DD-r²SCAN gives substitutional Cu on the Hf site in ordered Hf0.5Zr0.5O2 (Pc) (spin state with total moment 4 μB for defect charge +1 and 3 μB for defect charge 0) (remark: one charge is never the lowest (negative U); the same atoms are lower as another defect; the spin is unsure; such values missed their lab check) an emission width at 0 K (electron capture at charge +1) of 0.47 eV.
HSE06 gives Mn on In's site in bixbyite In2O3 (Ia-3) (charge 0, spin 2, on the In site with 6 O at a mean 2.19 Å, about C2 symmetry, nucleus: In with 6 O at 2.13 to 2.25 Å, 3.31 Å from the atom with the most spin, mean of 2 alike) a quadrupole coupling eQVzz/h of ¹¹⁵In of 108 MHz, a field-gradient asymmetry η of 0.89, a net spin on the atom (in its Voronoi cell) of 0.005 electrons, a net s spin on the atom (in its PAW sphere) of 0.003 electrons and a net p spin on the atom (in its PAW sphere) of 0.002 electrons.
RPBE-D3//r²SCAN+rVV10 predicts that F2 on clean Ge(100)-p(2×2) with buckled dimers (coverage 0.78 per nm², reacted: split into 2 × F (on Ge), 1 F-F bond opened) (remark: the same calculation in r2SCAN+rVV10 missed its lab check) has a reactive adsorption energy from the gas (negative if exothermic) of -6.86 eV.
r²SCAN gives an O atom (bonded to 2 In and 1 Ga; 2.70 Å from the defect) at an O vacancy (charge 0; the missing O was bonded to 2 In and 1 Ga; nearest metals In at 1.8 Å, In at 2.3 Å, Ga at 2.6 Å, Ga at 3.0 Å and Ga at 3.3 Å) in amorphous In-Ga-Zn oxide (In:Ga:Zn = 3:2:1) (remark: such values missed their lab check; a learned potential made the glass; it may ionize in a larger cell) a quadrupole coupling C_Q of ¹⁷O of 6.43 MHz and a field-gradient asymmetry η of 0.23.